Compound  Symmetry  System  Method  Remark  Result
CuRuZrSc  P4/nmm, #129  interstitial He (He_i)  r²SCAN  in a cell of 16 atoms  He–host binding energy for a single guest atom -2.88 eV; change in cell volume induced by one extra helium atom 8.1 Å^3
Ti4GdC2O4  P2/m, #10  interstitial He (He_i)  r²SCAN  -  He–host binding energy for a single guest atom -0.47 eV; change in cell volume induced by one extra helium atom 1.6 Å^3; ΔM_tot of the cell on adding one He atom 0.04 Bohr magnetons
W2CuO6  R32, #155  interstitial He (He_i)  r²SCAN  -  He–host binding energy for a single guest atom -0.41 eV; change in cell volume induced by one extra helium atom 3.1 Å^3; ΔM_tot of the cell on adding one He atom 0.00 Bohr magnetons
orthorhombic perovskite PaNaO3  -  interstitial He (He_i)  r²SCAN  in a cell of 20 atoms  He–host binding energy for a single guest atom -0.69 eV; change in cell volume induced by one extra helium atom 7.6 Å^3
Rh5NaP3  P4/nmm, #129  interstitial He (He_i)  r²SCAN  -  He–host binding energy for a single guest atom -0.64 eV; change in cell volume induced by one extra helium atom 5.7 Å^3; ΔM_tot of the cell on adding one He atom 0.00 Bohr magnetons
CrNa2O3  Cc, #9  interstitial He (He_i)  r²SCAN  in a cell of 12 atoms  He–host binding energy for a single guest atom -0.57 eV; change in cell volume induced by one extra helium atom 19.2 Å^3
WSc2C2  C2/c, #15  interstitial He (He_i)  r²SCAN  in a cell of 20 atoms  He–host binding energy for a single guest atom -2.00 eV; change in cell volume induced by one extra helium atom 5.5 Å^3
Bi2AlZr4N2  P6_3/mmc, #194  interstitial He (He_i)  r²SCAN  -  He–host binding energy for a single guest atom -0.34 eV; change in cell volume induced by one extra helium atom 145.1 Å^3; ΔM_tot of the cell on adding one He atom 0.00 Bohr magnetons
OsSc2  I4/mmm, #139  interstitial He (He_i)  r²SCAN  -  He–host binding energy for a single guest atom -1.46 eV; change in cell volume induced by one extra helium atom 5.1 Å^3; ΔM_tot of the cell on adding one He atom 0.00 Bohr magnetons
Ta4Hf2LuN8  P2/m, #10  interstitial He (He_i)  r²SCAN  -  He–host binding energy for a single guest atom -0.73 eV; change in cell volume induced by one extra helium atom 1.9 Å^3; ΔM_tot of the cell on adding one He atom 0.00 Bohr magnetons
Ta2HfO7  Ima2, #46  interstitial He (He_i)  r²SCAN  -  He–host binding energy for a single guest atom -0.79 eV; change in cell volume induced by one extra helium atom 5.1 Å^3; ΔM_tot of the cell on adding one He atom 0.00 Bohr magnetons
Zr4N5  C2/m  interstitial He  r²SCAN  -  He–host binding energy for a single guest atom -0.68 eV; change in cell volume induced by one extra helium atom 1.6 Å^3; ΔM_tot of the cell on adding one He atom 0.00 Bohr magnetons